First-principles data

According to HSE, rhombohedral MnSc₂TiO₆ [R3, no. 146] has a magnitude of the largest Mn magnetic moment within atomic spheres of 4.13 Bohr magnetons.
According to r2SCAN+rVV10, monoclinic RbLiTiSe₃ [C2/c, no. 15] has a Rb 4p orbital occupancy per atom of 6.0, an occupied Rb 4p band center relative to the valence band maximum of -10.57 eV, a Ti 3d orbital occupancy per atom of 2.6, an occupied Ti 3d band center relative to the valence band maximum of -2.39 eV, a Se 4p orbital occupancy per atom of 4.9 and an occupied Se 4p band center relative to the valence band maximum of -2.16 eV.
According to r²SCAN, Sc2Mo4Ga3C3 [C2/c] has a Bader partial charge averaged over Sc sites of 1.59 e, a Bader partial charge averaged over Mo sites of 0.84 e, a Bader partial charge averaged over Ga sites of -0.58 e and a Bader partial charge averaged over C sites of -1.60 e.
According to r2SCAN+rVV10 shifted to the HSE06 gap, triclinic C₁₁H₁₅BO₃ [P-1, no. 2] has a refractive index n for 589 nm light polarised at 44° to the c axis of 1.52, a refractive index at 589 nm in a direction 35° from the a axis of 1.77 and a refractive index n for 589 nm light polarised at 47° to the c axis of 1.93.
At the r2SCAN shifted to the HSE06 gap level, orthorhombic KTb₂CuS₄ [Cmcm, no. 63] shows an a-axis refractive index at 589 nm of 2.53, a refractive index for 589 nm light polarised parallel to the b-axis of 2.45 and a c-axis refractive index at 589 nm of 2.61.
According to r²SCAN, La4Ir3 [R-3m] has an unscreened Drude plasma frequency ħω_p of 3.43 eV, a smallest eigenvalue of the unscreened plasma frequency tensor of 3.04 eV, a lowest-energy plasmon of 11.26 eV, an opaque-surface solar absorptance α_sol of 46 %, a luminous transmittance of a 10 nm thick film of 25 % and a hyperbolic spectral bandwidth Δ(ħω) of 0.00 eV.
According to r²SCAN, Ba3Rh7P2 [R-3m] has a minimum Rh–P interatomic distance of 2.28 Å, a first-neighbor distance r(Rh–Rh) of 2.76 Å, a minimum Ba–Rh interatomic distance of 3.31 Å and a first-neighbor distance r(Ba–Ba) of 3.38 Å.
According to r²SCAN, tetragonal TiRuRhSb [I-4m2, no. 119] has an average Bader volume per Ti atom of 9.6 Å³, an average Bader volume per Ru atom of 17.5 Å³, an average Bader volume per Rh atom of 17.2 Å³ and an average Bader volume per Sb atom of 17.6 Å³.
According to HSE, monoclinic ordered Sr₀.₅Ca₁.₅CuO₃ [Cm, no. 8] has a magnitude of the largest Cu magnetic moment within atomic spheres of 0.64 Bohr magnetons.
At the r²SCAN level, monoclinic RuCu₂Zn₈ [C2/m, no. 12] shows a Bader partial charge averaged over Ru sites of -0.59 e, a Bader partial charge averaged over Cu sites of -0.19 e and a Bader partial charge averaged over Zn sites of 0.12 e.
According to r²SCAN, monoclinic Sr₂GaNbO₆ [C2/m, no. 12] has a modulus of the gallium nuclear quadrupole coupling e²Qq/h of 0.848 MHz, a highest pure quadrupole resonance frequency of gallium of 0.429 MHz, a niobium electric field gradient (V_zz) of 0.52 ×10²¹ V/m², an asymmetry parameter η of the Nb EFG tensor of 0.36, a modulus of the niobium nuclear quadrupole coupling e²Qq/h of 4.03 MHz and a highest pure quadrupole resonance frequency of niobium of 0.664 MHz.
According to r²SCAN, tetragonal NiPd₃Zn₄ [I4/mmm, no. 139] has a calculated bandgap of 0.00 eV.